Calculated properties

Sb2 Sn2 Zn1 (No. 12), start: HSE06 | G0W0 from HSE06 with spin-orbit coupling | G₀W₀ margin of the topological class 0.04 eV | E_inv (G0W0, negative for inverted bands) -0.04 eV | lasting inversion energy E_inv at the G_0W_0 level -0.04 eV
SrLa2GeO6 (Pna21), no spin | r2SCAN+U | theoretical smallest direct gap 4.29 eV
Cu3 O12 Ru4 Y1 (No. 204) | r2SCAN+U | V/N 10.3 Å3/atom
Li4Y3BiF16 (P-4) | DFT (r2SCAN) | net magnetization 0.00 Bohr magnetons per atom
ScGeNbO6 (P21/c) | DFT (r2SCAN) | V/N 10.8 Å3/atom
Al1 In2 (No. 2) | DFT (r2SCAN) | density 6.13 g cm⁻³ | cohesion energy 2.79 eV atom⁻¹ | DOS at the Fermi level 0.40 per eV per atom
RaTe3 (P-421m) | hybrid DFT (HSE06) | theoretical VBM–CBM gap 1.60 eV
Al2 Mn1 Mo2 Ru3 (No. 224), double counting: fixed, bands: pbesol, kelvin: 600 | PBEsol+DMFT at 600 K with a fixed double counting | share of the density of states projected onto magnetic ions at the poorer gap edge in dynamical mean-field theory (0 if there is no gap or a wide band sets it) 0.00 %
Li14 Sn1 Zn1 (No. 123) | DFT (r2SCAN) | net magnetization 0.00 Bohr magnetons per atom
Cu2 Ge1 Mg1 Se4 (No. 82), light: sun, lifetime: 1, gap: HSE06, bands: semilocal | a photovoltaic cell's simulation (drift-diffusion, with HSE06's gap and AMSET on r2SCAN's bands) | photovoltaic efficiency η in sunlight 17.5 % | open-circuit voltage under solar illumination 0.66 V | short-circuit current per unit incident power under solar illumination 346 mA/W | solar cell fill factor in sunlight 76 %
Bi3 Ca3 Rh1 (No. 12) | DFT (r2SCAN) | V/N 31.2 Å3/atom
Ca1 I2 (No. 136) | hybrid DFT (HSE06) | theoretical smallest direct gap 4.42 eV
MoCo (P21/m), (110) surface | DFT (PBEsol) | work function 4.63 eV
Fe4 Ir6 Sn8 Ta7 Ti1 (No. 25) | DFT (r2SCAN) | bulk modulus 180 GPa
Be3SiB2 (Ia-3) | DFT (r2SCAN) | theoretical VBM–CBM gap 0.22 eV
Ba1 N4 Ti2 Zn1 (No. 7) | r2SCAN+rVV10 | density 5.39 g cm⁻³ | energy above the convex hull of competing phases 1 meV/atom | cohesion energy 5.47 eV atom⁻¹
Co1 Fe3 Nb4 Sb4 (No. 215) | DFT (r2SCAN) (remark: the magnetic order is undecided) | largest site-resolved magnetic moment 0.14 Bohr magnetons | magnetization 0.02 T | abs(P(EF)) 30 % | FM stabilisation energy against the most favourable competing order 1 meV per magnetic atom
Ta6IrAu (Pm-3), (221) surface | DFT (r2SCAN) | work function 3.99 eV
Li15 Pd1 Te8 (No. 132), double counting: fixed, bands: r2scan, kelvin: 600 | r2SCAN+DMFT at 600 K with a fixed double counting, paramagnetic | Eg (DMFT, paramagnetic) 0.0 eV | m*/m_band (DMFT) 1.10 | Sommerfeld coefficient γ per formula unit from DMFT 5.9 mJ/(mol K²) | largest dynamically screened local magnetic moment along a single axis in the paramagnetic phase (DMFT) 0.10 Bohr magnetons | maximum DMFT instantaneous local moment √⟨m_z²⟩ 0.70 Bohr magnetons
Ba1 Ni4 O8 (No. 166) | r2SCAN+U | largest site-resolved magnetic moment 1.67 Bohr magnetons | magnetization 0.00 T | FM stabilisation energy against the most favourable competing order -2 meV per magnetic atom
Cu1 O5 Sc3 (No. 11) | DFT (r2SCAN) | density 4.25 g cm⁻³ | cohesion energy 6.56 eV atom⁻¹
Al1 F4 H2 O2 Sc1 (No. 74) | hybrid DFT (HSE06) | theoretical smallest direct gap 7.30 eV | density 2.15 g cm⁻³ | energy above the convex hull of competing phases 37 meV/atom
H6 Ir1 K2 Li1 (No. 164) | DFT (r2SCAN) | formation energy per atom -0.54 eV atom⁻¹
B2 Cr5 (No. 140) | DFT (r2SCAN) | net magnetization 0.00 Bohr magnetons per atom
Ag1 H4 In2 O6 (No. 2), (011) facet | r2SCAN+rVV10 (remark: perhaps lowered by a distortion) | surface energy γ 1.14 J/m2
Sc4C3 (I-43d), (100) surface, another cut | r2SCAN+rVV10 (remark: may be polar) | surface energy γ 2.34 J/m2
CoGa2VTe6 (P3m1) | r2SCAN+rVV10 (remark: the magnetic order is undecided) | largest site-resolved magnetic moment 1.76 Bohr magnetons | magnetization 0.07 T | abs(P(EF)) 31 % | FM stabilisation energy against the most favourable competing order 0.0 meV per magnetic atom
Ga1 O6 Y3 (No. 206), no spin | r2SCAN+U | V/N 13.6 Å3/atom
Bi1 O7 Sr4 (No. 4) | DFT (r2SCAN) | spin-spiral energy gain over the lowest collinear state 0.0 meV per magnetic atom | spin-spiral turn angle between the closest neighbors that turn, measured from collinear alignment 0.00 degrees | spin-spiral rotation angle per unit length 0 ° per nm
Li1 Lu2 O6 Ta1 (No. 31) | DFT (r2SCAN) | net magnetization 0.00 Bohr magnetons per atom
Mn2 S5 Si1 Zn1 (No. 21) | r2SCAN+rVV10 | net magnetization 0.00 Bohr magnetons per atom
As14 Cr1 Cs10 I2 O4 (No. 1), (1-10) facet, no spin | r2SCAN+rVV10 | surface energy γ 0.19 J/m2